Computed values

hexagonal YMnGe3 (space group P6_3/mmc) was studied in r2SCAN, where its formation energy equals -0.39 eV/atom.